amorphous indium-gallium oxide (1:5 In:Ga), O atom (bonded to 3 Ga; 2.58 Å from the defect) at an O vacancy with two H 3.9 and 4.1 Å away (charge 0; as two H on metals; the missing O was bonded to 3 Ga; the metals nearest to the vacant site are Ga at 2.1 Å, Ga at 2.1 Å, Ga at 2.8 Å, Ga at 2.9 Å and Ga at 2.9 Å); LAK on r2SCAN geometries (remark: such values missed their lab check; a learned potential made the glass; includes a lasting rearrangement of the glass); quadrupole coupling C_Q of ¹⁷O 4.88 MHz
a-InGaZnO (In:Ga:Zn = 2:1:3), O atom (bonded to 1 In and 3 Zn; 3.32 Å from the defect) at interstitial H (charge +1; as a hydroxyl; nearest metals Ga at 2.5 Å, In at 2.5 Å, Ga at 2.8 Å, Zn at 2.9 Å and In at 2.9 Å); LAK on r2SCAN geometries (remark: such values missed their lab check; a learned potential made the glass); quadrupole coupling C_Q of ¹⁷O 1.30 MHz